Computed values

Formula  System  Method  Remark  Site-averaged magnitude of C_Q for ¹⁷O (12 sites) [MHz]  Lower end of the range of ¹⁷O C_Q magnitudes across 12 sites [MHz]  Unsigned ¹⁷O QCC (C_Q), max. over 12 sites [MHz]  1σ spread in the magnitude of C_Q(¹⁷O) across 12 sites [MHz]
In-Ga-O in the amorphous phase (In:Ga at. ratio 1:1)  O atom (of those within 4 Å) whose 1s level changes most at an O vacancy holding one H (charge +1)  DFT (r2SCAN)  such values missed their lab check; a learned potential made the glass; some sites include a lasting rearrangement of the glass  3.91  1.57  6.05  1.58